DFT results

monoclinic arsenic telluride, platinum replacing arsenic (PtAs), 4i Wyckoff site, 6 Te neighbours, mean distance 2.87 Å by r2SCAN+rVV10 → distance between Pt and its nearest neighbor Te in the +1 charge state 2.66 Å, off-center displacement of Pt (charge state +1) 0.13 Å
rhombohedral antimony telluride, platinum replacing antimony (PtSb) by DD-RSH-CAM (remark: this charge state isn't settled) → distance between Pt and its nearest neighbor Te in the -1 charge state 2.66 Å, off-center displacement of Pt (charge state -1) 0.21 Å